formula; space group; method; result
LuY7O12; I212121; r²SCAN; "O 2p PDOS per atom integrated over occupied states 4.9; centre of gravity of the occupied O 2p states with respect to the top of the valence band -1.51 eV"
monoclinic WScBa2O6; C2/m; r2SCAN+U; "Ba 5p PDOS per atom integrated over occupied states 5.9; centre of gravity of the occupied Ba 5p states with respect to the top of the valence band -12.97 eV; Sc 3d PDOS per atom integrated over occupied states 1.3; centre of gravity of the occupied Sc 3d states with respect to the top of the valence band -4.65 eV; W 5d PDOS per atom integrated over occupied states 3.2; centre of gravity of the occupied W 5d states with respect to the top of the valence band -5.53 eV"
monoclinic CrCmOS2; C2/m; r²SCAN; "O 2p PDOS per atom integrated over occupied states 4.8; centre of gravity of the occupied O 2p states with respect to the top of the valence band -4.22 eV; S 3p PDOS per atom integrated over occupied states 4.6; centre of gravity of the occupied S 3p states with respect to the top of the valence band -3.16 eV"
trigonal CuLaI; P-3m1; r2SCAN+rVV10; "I 5p PDOS per atom integrated over occupied states 5.2; mean energy of the filled iodine 5p states measured from the Fermi level -3.64 eV"
orthorhombic CrOHF; P212121; r2SCAN+U; "F 2p PDOS per atom integrated over occupied states 5.7; centre of gravity of the occupied F 2p states with respect to the top of the valence band -6.09 eV"
C9H16O4; P-1; r2SCAN+rVV10; "C 2p PDOS per atom integrated over occupied states 2.8; centre of gravity of the occupied C 2p states with respect to the top of the valence band -4.31 eV; H 1s PDOS per atom integrated over occupied states 0.7; centre of gravity of the occupied H 1s states with respect to the top of the valence band -4.72 eV; O 2p PDOS per atom integrated over occupied states 4.7; centre of gravity of the occupied O 2p states with respect to the top of the valence band -3.62 eV"
tetragonal AuCu3Ti4; P4mm; r²SCAN; "Ti 3d PDOS per atom integrated over occupied states 3.0; mean energy of the filled titanium 3d states measured from the Fermi level -1.44 eV; Cu 3d PDOS per atom integrated over occupied states 9.7; mean energy of the filled copper 3d states measured from the Fermi level -3.30 eV; Au 5d PDOS per atom integrated over occupied states 9.5; mean energy of the filled gold 5d states measured from the Fermi level -5.73 eV"
tetragonal NiScAs2; I4/mmm; r²SCAN; "As 4p PDOS per atom integrated over occupied states 3.7; mean energy of the filled arsenic 4p states measured from the Fermi level -3.94 eV"
tetragonal InAg4Mg3; P4/mmm; r²SCAN; "Ag 4d PDOS per atom integrated over occupied states 9.9; mean energy of the filled silver 4d states measured from the Fermi level -5.47 eV; In 5s PDOS per atom integrated over occupied states 1.5; mean energy of the filled indium 5s states measured from the Fermi level -6.06 eV; In 5p PDOS per atom integrated over occupied states 3.2; mean energy of the filled indium 5p states measured from the Fermi level -3.05 eV"
orthorhombic Al4AuPtBa2; Amm2; r²SCAN; "Ba 5p PDOS per atom integrated over occupied states 6.0; mean energy of the filled barium 5p states measured from the Fermi level -13.87 eV; Pt 5d PDOS per atom integrated over occupied states 9.1; mean energy of the filled platinum 5d states measured from the Fermi level -3.95 eV; Au 5d PDOS per atom integrated over occupied states 9.6; mean energy of the filled gold 5d states measured from the Fermi level -5.69 eV"
triclinic Fe3Sr3N5; P-1; r²SCAN; "Fe 3d PDOS per atom integrated over occupied states 6.2; centre of gravity of the occupied Fe 3d states with respect to the top of the valence band -3.70 eV; N 2p PDOS per atom integrated over occupied states 4.5; centre of gravity of the occupied N 2p states with respect to the top of the valence band -3.29 eV"
monoclinic RhZr4; Cc; r²SCAN; "Zr 4d PDOS per atom integrated over occupied states 3.1; mean energy of the filled zirconium 4d states measured from the Fermi level -1.68 eV; Rh 4d PDOS per atom integrated over occupied states 8.3; mean energy of the filled rhodium 4d states measured from the Fermi level -3.00 eV"